Calculations on Ru(acac)2(CO)2 adsorbed on Ru(0001) precovered with 13.2 Al per nm² (1.59 nm² cell, acac: acetylacetonate) with optB88-vdW//rev-vdW-DF2 (remark: the same calculation in rev-vdW-DF2 missed its lab check on clean surfaces; the surface itself rearranges; the search may have missed a lower arrangement of the layer) yield an E_ads (negative if bound) of -3.70 eV.